Relaxed structures from a DFT study of a free-standing (211) film of 2 cation layers cut from antipolar orthorhombic (Pbca) HfO2; indexed on a 10.0 × 5.2 × 5.0 Å cell, bare

They can include metastable forms, forms that only their symmetry keeps from distorting, and reference structures, such as a clean host or a free molecule. Many lattices were held, and may come from another functional. Learned potentials proposed many of the starting structures, and made any amorphous part.

A film (16 Hf and 32 O atoms), relaxed in r2SCAN+rVV10:
48
Lattice="7.2538 0 0 0.2457 12.3323 0 0 0 19.5" pbc="T T F"
O 4.574 3.427 6.991
O 2.113 9.593 7.022
O 4.688 7.536 7.259
O 3.494 0.122 7.445
O 6.713 5.842 7.362
O 2.875 5.88 7.609
O 6.342 9.79 7.599
O 1.556 3.084 7.722
O 0.06 0.055 7.756
Hf 4.764 5.206 7.926
Hf 2.076 11.26 8.038
Hf 3.549 2.194 8.106
Hf 2.994 8.162 8.071
Hf 1.119 5.063 8.224
Hf 6.399 7.925 8.248
Hf 5.492 11.441 8.222
O 1.095 7.373 8.641
Hf 0.107 1.864 8.774
O 3.88 10.143 8.888
O 5.255 1.341 8.996
O 6.847 3.868 9.258
O 1.993 1.193 9.368
O 3.815 3.849 9.417
O 5.308 6.453 9.494
O 1.448 10.452 9.743
O 6.211 11.394 10.032
O 3.136 7.998 10.146
O 1.552 5.346 10.212
O 6.707 8.489 10.283
O 7.194 1.585 10.802
Hf 1.149 7.367 10.769
O 3.793 12.004 10.854
Hf 3.135 10.082 11.016
Hf 5.29 0.709 11.219
Hf 7.231 4.245 11.229
Hf 5.005 7.269 11.296
Hf 1.974 1.026 11.377
Hf 3.539 4.037 11.394
Hf 7.27 10.415 11.435
O 3.74 1.938 11.844
O 6.905 6.272 11.769
O 1.627 3.244 11.897
O 5.469 3.784 11.875
O 4.735 9.179 11.896
O 3.705 5.95 11.992
O 1.487 8.952 11.96
O 1.659 11.539 12.033
O 6.267 11.798 12.509
